CrBr2 (chromium(II) bromide) (space group C2/m, #12)
functional: r2SCAN+U+rVV10
rms atomic displacement of chromium per Cartesian direction at 298 K: 0.142 Å
rms atomic displacement of bromine per Cartesian direction at 298 K: 0.138 Å

Ba2MgGa2As4 (space group C2/m)
functional: r2SCAN+rVV10
rms atomic displacement of barium per Cartesian direction at 298 K: 0.112 Å
rms atomic displacement of magnesium per Cartesian direction at 298 K: 0.152 Å
rms atomic displacement of gallium per Cartesian direction at 298 K: 0.105 Å
rms atomic displacement of arsenic per Cartesian direction at 298 K: 0.101 Å

MgZrTeO6 (space group P-31c)
functional: DFT (r2SCAN)
rms atomic displacement of magnesium per Cartesian direction at 298 K: 0.092 Å
rms atomic displacement of zirconium per Cartesian direction at 298 K: 0.086 Å
rms atomic displacement of tellurium per Cartesian direction at 298 K: 0.061 Å
rms atomic displacement of oxygen per Cartesian direction at 298 K: 0.080 Å

open-framework silicon (Si24)
functional: DFT (r2SCAN)
rms atomic displacement of silicon per Cartesian direction at 298 K: 0.080 Å

CdBeSi2As4 (space group I-4, #82)
functional: DFT (r2SCAN)
rms atomic displacement of beryllium per Cartesian direction at 298 K: 0.102 Å
rms atomic displacement of cadmium per Cartesian direction at 298 K: 0.105 Å
rms atomic displacement of silicon per Cartesian direction at 298 K: 0.083 Å
rms atomic displacement of arsenic per Cartesian direction at 298 K: 0.084 Å

ludwigite-type Ni5SnO10B2 (space group Pnma, #62)
functional: r2SCAN+U
rms atomic displacement of nickel per Cartesian direction at 298 K: 0.065 Å
rms atomic displacement of tin per Cartesian direction at 298 K: 0.055 Å
rms atomic displacement of boron per Cartesian direction at 298 K: 0.065 Å
rms atomic displacement of oxygen per Cartesian direction at 298 K: 0.071 Å

BiSr3P (space group Pnma, #62)
functional: r2SCAN+rVV10
rms atomic displacement of strontium per Cartesian direction at 298 K: 0.133 Å
rms atomic displacement of bismuth per Cartesian direction at 298 K: 0.134 Å
rms atomic displacement of phosphorus per Cartesian direction at 298 K: 0.105 Å

Ti5Si3 (pentatitanium trisilicide) (space group I4/mcm, #140)
functional: DFT (r2SCAN)
rms atomic displacement of titanium per Cartesian direction at 298 K: 0.067 Å
rms atomic displacement of silicon per Cartesian direction at 298 K: 0.067 Å

Y2MgCu2 (space group P4/mbm)
functional: DFT (r2SCAN)
rms atomic displacement of yttrium per Cartesian direction at 298 K: 0.110 Å
rms atomic displacement of magnesium per Cartesian direction at 298 K: 0.120 Å
rms atomic displacement of copper per Cartesian direction at 298 K: 0.117 Å

GaSc3C (space group Pm-3m, #221)
functional: DFT (r2SCAN)
rms atomic displacement of scandium per Cartesian direction at 298 K: 0.083 Å
rms atomic displacement of gallium per Cartesian direction at 298 K: 0.087 Å
rms atomic displacement of carbon per Cartesian direction at 298 K: 0.065 Å

LuWO4Cl (space group P-1)
functional: DFT (r2SCAN)
rms atomic displacement of lutetium per Cartesian direction at 298 K: 0.082 Å
rms atomic displacement of tungsten per Cartesian direction at 298 K: 0.079 Å
rms atomic displacement of oxygen per Cartesian direction at 298 K: 0.114 Å
rms atomic displacement of chlorine per Cartesian direction at 298 K: 0.123 Å

SnSr2O2Se2 (space group C2/m, #12)
functional: DFT (r2SCAN)
rms atomic displacement of strontium per Cartesian direction at 298 K: 0.097 Å
rms atomic displacement of tin per Cartesian direction at 298 K: 0.091 Å
rms atomic displacement of oxygen per Cartesian direction at 298 K: 0.095 Å
rms atomic displacement of selenium per Cartesian direction at 298 K: 0.100 Å

TiRhAs (space group Pnma)
functional: DFT (r2SCAN)
rms atomic displacement of titanium per Cartesian direction at 298 K: 0.073 Å
rms atomic displacement of rhodium per Cartesian direction at 298 K: 0.069 Å
rms atomic displacement of arsenic per Cartesian direction at 298 K: 0.066 Å

K2Fe(SO4)2·2H2O (space group P-1, #2)
functional: r2SCAN+U
rms atomic displacement of potassium per Cartesian direction at 298 K: 0.145 Å
rms atomic displacement of iron per Cartesian direction at 298 K: 0.105 Å
rms atomic displacement of hydrogen per Cartesian direction at 298 K: 0.192 Å
rms atomic displacement of sulfur per Cartesian direction at 298 K: 0.107 Å
rms atomic displacement of oxygen per Cartesian direction at 298 K: 0.134 Å

BaFe2O4 (barium monoferrite) (space group Cmc21, #36)
functional: r2SCAN+U
rms atomic displacement of barium per Cartesian direction at 298 K: 0.096 Å
rms atomic displacement of iron per Cartesian direction at 298 K: 0.083 Å
rms atomic displacement of oxygen per Cartesian direction at 298 K: 0.110 Å

BiLu3O3 (space group C2/m, #12)
functional: DFT (r2SCAN)
rms atomic displacement of lutetium per Cartesian direction at 298 K: 0.080 Å
rms atomic displacement of bismuth per Cartesian direction at 298 K: 0.084 Å
rms atomic displacement of oxygen per Cartesian direction at 298 K: 0.094 Å